DFT results

- CH3 adsorbed on the Ru(0001) surface precovered with 2.0 × 10^14 CH2CHCHCH2/cm², periodic surface cell of 1.02 square nanometres: r2SCAN+rVV10//rev-vdW-DF2 (remark: the same calculation in rev-vdW-DF2 missed its lab check on clean surfaces) adsorption energy (negative if bound) -2.22 eV, change in adsorption energy from the clean surface (positive if weaker) 0.25 eV
- amorphous mixed oxide of indium, gallium and zinc in the atomic proportions 1:3:6, In atom (neighbours O at 2.06, 2.14, 2.16, 2.18 and 2.25 Å; nearest metal Zn at 3.04 Å; 5.19 Å from the defect) at an O vacancy with one H 4.0 Å away (charge 0; as H on metal; the missing O was bonded to 1 Ga and 3 Zn; the metals nearest to the vacant site are Zn at 1.6 Å, Zn at 1.7 Å, Zn at 1.8 Å, Zn at 3.5 Å and Zn at 3.5 Å): LAK on r2SCAN geometries (remark: a learned potential made the glass; this form is never the stable one in HSE06) net s spin on the atom (in its PAW sphere) 0.001 electrons, net p spin on the atom (in its PAW sphere) 0.001 electrons, net d spin on the atom (in its PAW sphere) 0.001 electrons